Calculations on the intermediate of Si-Si bond oxidation by H₂O₂ in Si(SiH₃)₂(OH)-SiH₃ (Si cluster model) in aqueous solution (4 further explicit waters, etchant at 1 mol/L, multistep oxidation; at this point: adduct) with ωB97M-V/SMD//B3LYP-D4 yield a Si-Si Wiberg bond order (bond to the leaving group) of 0.89, an intrinsic atomic orbital (IAO) charge on the Si center of 0.69 e and an IAO-derived partial atomic charge on the Si being displaced of 0.30 e.